Simulation summary

At the PBEsol level, a freestanding sheet of SnInBiTe4 (uniaxial Δa/a0 = +3%, with a the shortest lattice vector) shows an elastic strain energy of 2.803 meV/atom and a σ2D (uniaxial, tensile positive) of 1.477 N/m. At the HSE06 level, Cs2Rb2HgSb2 [R-3m] ((0001) in-plane biaxial strain of -1%) shows a V/N of 52.7 Å³/atom. According to rVV10, C6H18AlCl3N2 [Pnma] (remark: doubtful) has an orientationally averaged effective hole mass (harmonic average) of 2.926 m_0. At the HSE06+D3(BJ) level, vanadium diselenide (VSe2) [P-3m1] (↑↓↑↓ spin stacking of (10-11) planes) (remark: doubtful) shows a magnetic moment per atom of 0.00 μ_B/atom. According to HSE06, Li2AlGaTe4 [Pc] has a V/N of 29.9 Å³/atom. At the optB88-vdW level, Ga6AlSb6As [R3m] (at 2 GPa) shows a DOS within ~0.4 eV of EF of 0.052 states/eV per atom. According to r2SCAN, ZnCoC4N4Se4 [I-4] has an orientationally averaged effective hole mass (harmonic average) of 1.626 m_0 and a largest local spin magnetic moment μ_spin of 2.550 μ_B. At the PBEsol level, K2NiF4-type Ca2SiO4 [I4/mmm] (at 8 GPa) shows an orientationally averaged effective hole mass (harmonic average) of 1.041 m_0. At the r2SCAN level, Rb2AuBr7 [I4/mmm] shows a V/N of 36.6 Å³/atom. At the HSE06+BSE level, CaLu2ZrO6 [R3] (remark: doubtful) shows an Eb (lowest direct exciton) of 0.760 eV, a photon energy of the first optically allowed exciton resonance of 5.532 eV and a refractive index at 589 nm including excitonic effects of 2.063. According to PBEsol, Ba6Re2N6O [R-3] has a bulk modulus K of 61 GPa. According to HSE06, CsHgInF6 [P312] has a calculated direct band gap of 5.036 eV. According to r2SCAN, RbAgSiBr6 [P312] has a Voigt–Reuss–Hill shear modulus of 4.16 GPa, an isotropic Young's modulus in the Voigt–Reuss–Hill (VRH) scheme of 11.32 GPa, a c11 of 26.40 GPa, a c12 of 17.39 GPa and a c13 of 9.13 GPa. According to MACE-MPA-0 (machine-learned potential), Ni2In [C2/m] (remark: without LO-TO splitting) has a top zone-centre optical mode of 214 cm⁻¹. According to TM, FeCo2Ge [P4/mmm] ((001) in-plane biaxial strain of -1.6%) has a DOS within ~0.2 eV of EF of 0.551 states/eV per atom, an average electron speed at the Fermi level of 3.394 10⁵ m/s, a spin polarization near the Fermi level of -28.95 % and a largest local spin magnetic moment μ_spin of 2.709 μ_B. At the HISS level, Pt3Al5 [Cmmm] shows a DOS within ~0.2 eV of EF of 0.197 states/eV per atom. At the LDA level, AuGaSSe [P3m1] (at the lattice parameters of InGaSSe) shows a calculated VBM–CBM gap of 0.00 eV. At the r2SCAN level, Nb6MnMg [Pm-3] ([111] axis strained by -2.4%, remaining dimensions unchanged) shows a mean nearest-neighbour distance of 2.554 Å, a shortest Mn nearest-neighbour distance of 2.805 Å and a longest Mn–neighbour distance in the first coordination sphere of 2.872 Å. According to BLYP, BaAlCuS3 [Cmcm] (remark: doubtful: it includes the strain energy of another functional's geometry) has an E_form of -1.29 eV/atom. According to LDA (VWN), Ta5Nb3Mn4In4 [I4mm] has a DOS within ~0.4 eV of EF of 0.756 states/eV per atom. At the r2SCAN level, PdNiAu6 [I4/mmm] shows a DOS within ~0.2 eV of EF of 0.443 states/eV per atom. At the HSE06 level, Pd5Ni [P-62m] shows a V/N of 14.6 Å³/atom. At the PBEsol+DMFT level, NiAlSn [I4mm] shows a largest screened d-shell local moment in the paramagnetic phase of 0.019 μ_B, a max. d-shell μ_inst of 0.928 μ_B and a m*/m_band of 1.100. According to r2SCAN, Ti2Ag3 [I4/mmm] (pressurized to 5 GPa) has a relative volume variation of -3.812 %. At the r2SCAN level, Zn6Sn [R-3m] (at the lattice parameters of Ag6Sn) shows a DOS within ~0.2 eV of EF of 0.357 states/eV per atom. According to r²SCAN+D3(BJ), C7F9N [Fdd2] has an E_form of -1.16 eV/atom. According to PET-OMat-S (machine-learned potential), Ca2MgRh2 [Immm] has a bulk modulus K of 62 GPa. At the HSE06 level, Hf2TaV3C4 [P-3m1] (at the lattice parameters of Ti2TaV3C4) shows a DOS within ~0.2 eV of EF of 0.279 states/eV per atom, a spin polarization near the Fermi level of 16.49 % and a largest local spin magnetic moment μ_spin of 1.118 μ_B. According to PBEsol, SrNiCuZn [R3m] has a DOS within ~0.2 eV of EF of 0.481 states/eV per atom and an average electron speed at the Fermi level of 5.024 10⁵ m/s. At the PBEsol level, PbPtF6 [R-3m] shows a calculated VBM–CBM gap of 1.75 eV. According to rVV10, WMo2SnSe8 [P3m1] (at the lattice parameters of WMo2VSe8) has a calculated VBM–CBM gap of 0.00 eV. At the PBEsol level, CaLa2CoBi [Imma] ((001) in-plane biaxial strain of +1%) shows a V/N of 28.6 Å³/atom.